{"formula": "GeInTe2", "sg": "R-3m, #166", "case": "+1% uniaxial strain along [1-100]", "xc": "DFT (r2SCAN)", "electronic DOS in a window of about ±0.2 eV centered on the Fermi energy [states/eV per atom]": 0.393, "⟨v_F⟩ [10⁵ m/s]": 7.624, "E_strained − E_unstrained [meV per atom]": 0.483, "uniaxial stress (tension positive) [GPa]": 0.510}
{"formula": "Cd4PbS4Se", "sg": "R3m, #160", "xc": "SG4", "E_f [eV/atom]": -0.47}
{"formula": "YSn3Sb4", "sg": "Pm-3m", "xc": "AM05", "electronic DOS in a window of about ±0.4 eV centered on the Fermi energy [states/eV per atom]": 0.553}
{"formula": "LiCo2Si", "sg": "Fm-3m", "case": "on the lattice of LiRh2Si", "xc": "MACE-MPA-0 (machine-learned potential)", "remark": "without LO-TO splitting", "highest optical phonon frequency at Γ [cm^-1]": 343}